{"formula": "amorphous In-Zn oxide (In:Zn = 1:2)", "case": "In atom (with a share of the trapped electrons; neighbours O at 2.11, 2.16 and 2.39 Å; nearest metal In at 3.10 Å; 3.88 Å from the defect) at an O vacancy holding one H (charge -1; as H on metal; the missing O was bonded to 2 In and 2 Zn; nearest metals Zn at 1.9 Å, In at 2.1 Å, Zn at 2.4 Å, In at 2.5 Å and Zn at 2.9 Å)", "xc": "DFT-r2SCAN", "remark": "such values missed their lab check, which had only other elements; a learned potential made the glass; it may ionize in a larger cell; metals trap two of the electrons, and in HSE06 such forms are almost never as stable as charge +1; includes a lasting rearrangement of the glass", "¹¹⁵In C_Q [MHz]": 318, "η (EFG)": 0.67}
{"formula": "HZO (HfZrO4)", "sg": "Pc, monoclinic", "case": "Ta_Hf-Al_Hf associate, polar orthorhombic phase, Hf and Zr in alternate (001) planes, charge +1, spin 1/2, about C1 symmetry, nucleus: Al with 6 O at 1.91 to 1.98 Å, part of the defect, 1.95 Å from the atom with the most spin", "xc": "DFT-HSE06", "remark": "the isotropic part lacks core polarization", "smallest-magnitude principal component of A(²⁷Al) [MHz]": -24.6, "²⁷Al principal hyperfine constant A_ii (middle in magnitude) [MHz]": -27.2, "²⁷Al principal hyperfine constant A_ii (largest in magnitude) [MHz]": -27.6}
{"formula": "cristobalite-like germanium diselenide", "sg": "I-42d, tetragonal", "case": "Ir_Ge", "xc": "DD-RSH-CAM", "remark": "spin-orbit coupling matters here, and is left out; less sure for a partly filled d or f shell", "transition level ε(+1/0) measured from the VBM [eV]": 0.74, "transition level ε(+1/0) measured down from the CBM [eV]": 2.11, "transition level ε(0/-1) measured from the VBM [eV]": 1.32, "transition level ε(0/-1) measured down from the CBM [eV]": 1.53}
{"formula": "tetragonal P4mm PbZr0.5Ti0.5O3(001) ferroelectric capacitor with Ir(001) electrodes under short-circuit boundary conditions", "case": "16 cation planes thick, ending in (Zr,Ti)O2 below and PbO above, ordered alloy, fcc Ir strained to fit the film, abrupt single-domain model, polarized away from the top interface", "xc": "PBEsol on r²SCAN+rVV10 geometries", "remark": "not checked against measurements; a band edge is near the Fermi level in r2SCAN+rVV10, so carriers may spill into the film", "out-of-plane electric field E_z inside the film (negative if antiparallel to P) [MV/cm]": -3.7}
{"formula": "4H-silicon carbide", "sg": "P6_3mc, hexagonal", "case": "Cl_C-Be_Si associate, lowest-energy configuration for each charge state", "xc": "DD-r²SCAN", "remark": "not checked against measurements", "transition level ε(0/-1) measured from the VBM [eV]": 3.01, "pressure coefficient of ε(0/-1) − E_V [meV/GPa]": 7, "d[E_C − ε(0/-1)]/dP [meV/GPa]": -4}
{"formula": "ZrO2 + 6.25 at.% Sr (cation basis), orthorhombic Pbca, antipolar, with 3.12% of O sites empty to balance the dopant charge", "case": "coherent with the (001) plane of the polar phase at +2% biaxial strain, in its own most stable orientation, one SQS supercell (Zr30Sr2O62)", "xc": "r²SCAN+rVV10", "Q_Bader(Sr), mean [e]": 1.61, "Q_Bader(Zr), mean [e]": 2.68, "Q_Bader(O), mean [e]": -1.35}
{"formula": "C on Si's site near the interface of SiO2 on 4H-SiC(1-100)", "case": "1.3 Å into the amorphous SiO2 from interface 1, at a site bonded to 4 O, Fermi level at the VBM of 4H-SiC, against graphite and Si", "xc": "HISS", "remark": "one site in one model; not checked against measurements", "E_f (q = +1) [eV]": 7.31, "E_f (q = 0) [eV]": 7.17}
{"formula": "amorphous In-Ga-Zn-O (In:Ga:Zn = 2:3:1)", "case": "Ga atom (bonded to 4 O; 2.32 Å from the defect) at an O vacancy (charge +2; the missing O was bonded to 1 In and 2 Ga; nearest metals In at 2.0 Å, Ga at 2.3 Å, Ga at 2.5 Å, Ga at 3.5 Å and Ga at 3.7 Å)", "xc": "DFT-r2SCAN", "remark": "such values missed their lab check; a learned potential made the glass; includes a lasting rearrangement of the glass", "⁷¹Ga NMR quadrupolar coupling parameter C_Q [MHz]": 24.7, "η (EFG)": 0.77}